Simulation summary

With DFT-r2SCAN, we obtain for ordered In0.8Ga0.2N in I-4 a density of 6.787 g/cc, an average distance from each atom to its closest neighbor of 2.057 Å, a length of lattice vector a of 7.733 Å, a c-axis length of 4.902 Å and an avg. NN distance at the N site (4 neighbors) of 2.122 Å. With DFT-PBEsol, we obtain for the Dy-In-Cu-Au compound DyInCu3Au in R3m a density of 11.31 g/cc, an average distance from each atom to its closest neighbor of 2.707 Å, a length of lattice vector a of 5.120 Å, a c-axis length of 12.91 Å and an avg. NN distance at the In site (16 neighbors) of 3.065 Å. With rev-vdW-DF2, we obtain for SiF4 in Fdd2 a density of 2.255 g/cc, an average distance from each atom to its closest neighbor of 1.581 Å, a length of lattice vector a of 8.749 Å, a unit cell dimension b of 16.12 Å, a c-axis length of 4.346 Å and an avg. NN distance at the Si site (4 neighbors) of 1.581 Å. Experimentally, SiF4 (I-43m) has a density of 2.18 g/cm³. With DFT-PBEsol, we obtain for cristobalite-type germanium oxide in P4_12_12 a density of 3.898 g/cc, an average distance from each atom to its closest neighbor of 1.753 Å, a length of lattice vector a of 4.981 Å and an avg. NN distance at the Ge site (4 neighbors) of 1.754 Å. Experiment gives it a = 4.99, c = 7.06 Å (α-cristobalite type). Experiment gives GeO2 (amorphous) a density of 3.604 g/cm³. Calculations on the niobium tin germanide Nb3SnGe5 in C2 with DFT-r2SCAN yield a density of 8.275 g/cc, an average distance from each atom to its closest neighbor of 2.681 Å, a length of lattice vector a of 5.054 Å, a unit cell dimension b of 8.775 Å, a c-axis length of 6.884 Å and a conventional unit cell angle β of 90.36 degrees. With DFT-r2SCAN, we obtain for the niobium tungsten silicide Nb6WSi in Pm-3 a density of 9.310 g/cc, an average distance from each atom to its closest neighbor of 2.633 Å, a length of lattice vector a of 5.158 Å and an avg. NN distance at the Nb site (14 neighbors) of 2.997 Å. With DFT-r2SCAN, we obtain for In7PAs6 in R3m a density of 5.420 g/cc, an average distance from each atom to its closest neighbor of 2.625 Å, a length of lattice vector a of 4.301 Å, a c-axis length of 73.67 Å and an avg. NN distance at the In site (4 neighbors) of 2.633 Å. Calculations on Co4Ni3Ir in P2/m with DFT-PBEsol yield a density of 11.40 g/cc, an average distance from each atom to its closest neighbor of 2.446 Å, a length of lattice vector a of 4.337 Å, a unit cell dimension b of 2.502 Å, a c-axis length of 8.221 Å and a conventional unit cell angle β of 99.68 degrees. Calculations on Sn2C11Si in R3m with DFT-r2SCAN yield a density of 5.237 g/cc, an average distance from each atom to its closest neighbor of 1.687 Å, a length of lattice vector a of 2.723 Å, a c-axis length of 58.92 Å and an avg. NN distance at the C site (4 neighbors) of 1.671 Å. Calculations on the vanadium nickel silicide VNi3Si2 in P-6m2 with DFT-r2SCAN yield a density of 6.826 g/cc, an average distance from each atom to its closest neighbor of 2.366 Å, a length of lattice vector a of 4.035 Å, a c-axis length of 4.886 Å and an avg. NN distance at the V site (11 neighbors) of 2.514 Å. Calculations on USb in P63/mmc (started as wurtzite) with DFT-PBEsol yield a density of 8.265 g/cc, an average distance from each atom to its closest neighbor of 3.018 Å, a length of lattice vector a of 5.227 Å, a c-axis length of 6.110 Å and a minimum pair distance r_min around U sites of 3.018 Å. Measurements on USb (NaCl type, Fm-3m) find a density of 9.98 g/cm³. With DFT-PBEsol, we obtain for the tantalum selenide Ta2Se in C2/m a density of 13.52 g/cc, an average distance from each atom to its closest neighbor of 2.669 Å, a length of lattice vector a of 13.95 Å, a unit cell dimension b of 3.382 Å, a c-axis length of 9.187 Å and a conventional unit cell angle β of 91.81 degrees. With rev-vdW-DF2, we obtain for SnCdSSe in Pm a density of 5.881 g/cc, an average distance from each atom to its closest neighbor of 2.734 Å, a length of lattice vector a of 4.129 Å, a unit cell dimension b of 4.116 Å, a c-axis length of 11.37 Å and a conventional unit cell angle β of 90.11 degrees. With DFT-PBEsol, we obtain for Cr2Te in Cmcm (remark: doubtful) a density of 7.018 g/cc, an average distance from each atom to its closest neighbor of 2.494 Å, a length of lattice vector a of 3.778 Å, a unit cell dimension b of 15.33 Å, a c-axis length of 3.785 Å and an avg. NN distance at the Cr site (10 neighbors) of 2.688 Å. Calculations on the lithium cerium osmium oxide LiCe2OsO6 in P2_1/c with DFT-PBEsol yield a density of 8.324 g/cc, an average distance from each atom to its closest neighbor of 2.056 Å, a length of lattice vector a of 5.230 Å, a unit cell dimension b of 5.860 Å, a c-axis length of 9.113 Å and a conventional unit cell angle β of 125.0 degrees. Calculations on the Ti-Nb-Rh-Cu compound TiNbRh2Cu in Ama2 with DFT-r2SCAN yield a density of 8.753 g/cc, an average distance from each atom to its closest neighbor of 2.560 Å, a length of lattice vector a of 5.961 Å, a unit cell dimension b of 10.22 Å, a c-axis length of 10.22 Å and a first-shell ⟨d⟩ at the Rh site of 2.710 Å. With DFT-r2SCAN, we obtain for the Ir-Zn-Cu compound IrZn2Cu4 in R3m a density of 10.77 g/cc, an average distance from each atom to its closest neighbor of 2.556 Å, a length of lattice vector a of 2.649 Å, a c-axis length of 43.92 Å and an avg. NN distance at the Ir site (12 neighbors) of 2.645 Å. Calculations on the La-Lu-Bi compound LaLuBi2 in P4/mmm with DFT-r2SCAN yield a density of 9.048 g/cc, an average distance from each atom to its closest neighbor of 3.224 Å, a length of lattice vector a of 4.564 Å, a c-axis length of 6.448 Å and an avg. NN distance at the Bi site (6 neighbors) of 3.226 Å. With DFT-PBEsol, we obtain for the Co-Ni compound Co4Ni3 in I4/mmm a density of 9.423 g/cc, an average distance from each atom to its closest neighbor of 2.438 Å, a length of lattice vector a of 2.443 Å, a c-axis length of 24.31 Å and an avg. NN distance at the Ni site (12 neighbors) of 2.453 Å. Calculations on the hafnium platinum selenide HfPt2Se6 in C2/m with r2SCAN+D3(BJ) yield a density of 8.256 g/cc, an average distance from each atom to its closest neighbor of 2.531 Å, a length of lattice vector a of 12.29 Å, a unit cell dimension b of 3.713 Å, a c-axis length of 10.31 Å and a conventional unit cell angle β of 116.9 degrees. With DFT-HSE06, we obtain for ScVNO in P4/mmm a density of 4.960 g/cc, an average distance from each atom to its closest neighbor of 2.175 Å, a length of lattice vector a of 3.113 Å, a c-axis length of 4.350 Å and an avg. NN distance at the Sc site (6 neighbors) of 2.192 Å. Calculations on VBSbO in P4/nmm with DFT-r2SCAN yield a density of 5.118 g/cc, an average distance from each atom to its closest neighbor of 2.189 Å, a length of lattice vector a of 3.684 Å, a c-axis length of 9.538 Å and an avg. NN distance at the Sb site (4 neighbors) of 2.361 Å. With rev-vdW-DF2, we obtain for cerium tribromide in Cmcm a density of 5.273 g/cc, an average distance from each atom to its closest neighbor of 2.982 Å, a length of lattice vector a of 4.131 Å, a unit cell dimension b of 12.59 Å, a c-axis length of 9.201 Å and an avg. NN distance at the Ce site (8 neighbors) of 3.039 Å. In experiments on CeBr3 (P63/m), the density is 5.1 g/cm³ (single crystal). Calculations on ZrNb4 in C2/m with DFT-r2SCAN yield a density of 8.132 g/cc, an average distance from each atom to its closest neighbor of 2.854 Å, a length of lattice vector a of 13.96 Å, a unit cell dimension b of 4.657 Å, a c-axis length of 2.933 Å and a conventional unit cell angle β of 97.69 degrees.